Simulation summary

Ga substituting for B in AlBNP [Pmc21] (1 in 8) was studied in r2SCAN, where its substitution energy E_sub equals 0.2 eV.
Within PBEsol, La_Sc in 2H-ScCuO2 [#194] (sublattice concentration 1/8) (remark: doubtful: two programs disagree under PBEsol) is found to have a substitution energy E_sub of 1.5 eV.
Within r2SCAN, Hg substituting for In in Mg2InBi [Pmmn] (1 in 8) (remark: doubtful) is found to have a substitution energy E_sub of -0.2 eV.
P_As in As1 Ba1 Rh2 Sn1 [#107] (sublattice concentration 1/5) was studied in PBEsol, where its substitution energy E_sub equals -0.6 eV.
Pt_Ni (site 1 of 2) in Cu1 Ge1 Ni6 [#187] (sublattice concentration 1/18) was studied in rVV10 (remark: doubtful: it includes the strain energy of another functional's geometry), where its substitution energy E_sub equals 0.0 eV.
Al substituting for Ga in Zr4GaSb [P4/mcc] (1 in 4) was studied in HSE06 (remark: doubtful: it includes the strain energy of another functional's geometry), where its substitution energy E_sub equals 0.5 eV.
Within r2SCAN+SOC, Pb_Ge in Ge3 Hf3 Ta2 [#193] (sublattice concentration 1/12) (remark: doubtful: it includes the strain energy of another functional's geometry) is found to have a substitution energy E_sub of 2.3 eV.
Ca substituting for Ag in Ag2CdSiS2Se2 [C2] (1 in 8) was studied in HSE06, where its substitution energy E_sub equals -1.7 eV.
Within LDA, S_Cl in a sheet of As1 Ca1 Cl1 Zn1 (sublattice concentration 1/8) (remark: doubtful: it includes the strain energy of another functional's geometry) is found to have a substitution energy E_sub of 2.3 eV.
Within r2SCAN, Pb_Bi in Au7 Ba2 Bi1 [#115] (sublattice concentration 1/4) is found to have a substitution energy E_sub of 0.0 eV.
Ta_Ca (site 2 of 2) in Ca1 Pd3 Si2 [#44] (sublattice concentration 1/6) was studied in HSE06, where its substitution energy E_sub equals 3.6 eV.
Within r2SCAN, Ag_Zn in Al1 Y2 Zn1 [#225] (sublattice concentration 1/8) is found to have a substitution energy E_sub of 0.2 eV.
Ni_Fe in Fe1 H2 O5 P1 [#15] (sublattice concentration 1/4) was studied in LDA (remark: not the ground state; doubtful: it includes the strain energy of another functional's geometry), where its substitution energy E_sub equals 1.6 eV.
Sn substituting for Ge (4-fold site) in La2AgZn4Ge3 [C222] (1 in 9) was studied in r2SCAN, where its substitution energy E_sub equals -0.1 eV.
Within r2SCAN, Au_Sn (site 2 of 4) in Pb2 Se5 Sn4 Te1 [#156] (sublattice concentration 1/12) (remark: doubtful: the cells may differ in a second way, such as a distortion that only some of them made, so their differences needn't come from the stated change) is found to have a substitution energy E_sub of 1.1 eV.
Within PET-OMat-S (machine-learned potential), Cu substituting for Ag in ZrNi4Ag [F-43m] (1 in 4) is found to have a substitution energy E_sub of -0.1 eV.